DFT results

When the (20-21) face of hexagonal Mn3Co3GeSiP (No. 174) is calculated with r2SCAN, the γ_surf is 1.74 J/m2. When the (110) face of cubic Ba6Sn2NH (No. 225) is calculated with r2SCAN, the γ_surf is 0.59 J/m2. When the (111) face of cubic CoGe2 (cobalt germanide) (No. 225) (no spin) is calculated with r2SCAN, the γ_surf is 0.99 J/m2. We ran r2SCAN on the (010) face of orthorhombic La5Pb2Ge2 (lanthanum lead germanide) (No. 64) and found that its γ_surf is 0.80 J/m2. We ran r²SCAN+rVV10 on the (310) face of orthorhombic Tl2PtSe2 (thallium platinum selenide) (No. 55) and found that its γ_surf is 0.46 J/m2. When the (10-12) face of trigonal Sr4Re6O19 (strontium rhenium oxide) (No. 164) is calculated with r2SCAN, the γ_surf is 0.92 J/m2. We ran r2SCAN on the (11-23) face of rhombohedral FeCoSi2 (iron cobalt silicide) (No. 146) and found that its γ_surf is 2.34 J/m2. When the (11-22) face of hexagonal MgTa2N3 (magnesium tantalum nitride) (No. 193) is calculated with r2SCAN, the γ_surf is 2.47 J/m2. We ran r2SCAN on the (100) face of orthorhombic Bi4Ti3O12 (No. 41) and found that its γ_surf is 1.04 J/m2. We ran r2SCAN on the (10-17) surface of Fe4CoNi2 (R-3m) and found that its γ_surf is 2.25 J/m2. When the (10-11) face of trigonal YGeAsO6 (No. 163) is calculated with r2SCAN, the γ_surf is 1.42 J/m2. When the (103) face of tetragonal Cd2SiAs4 (No. 82) is calculated with r2SCAN, the γ_surf is 0.22 J/m2.